Computed values

| Compound | Symmetry | Case | Method | Remark | E_surf [J/m^2] |
|---|---|---|---|---|---|
| HfNb2IrO8 | Cmmm | (100) surface, 10.2 Å film | HSEsol | doubtful: it includes the strain energy of another functional's geometry | 2.0 |
| Y6GaSn2 | P-62m | (10-10) surface, 14.2 Å film | r²SCAN+SOC | doubtful: it includes the strain energy of another functional's geometry | 1.0 |
| (10-10)-oriented IrTiP surface | P-62m | 21.5 Å film | r²SCAN | - | 2.3 |
| (100)-oriented Ga5Hf2 surface | P4/mbm | 4.7 Å film | r²SCAN | doubtful: it includes the strain energy of another functional's geometry | 1.6 |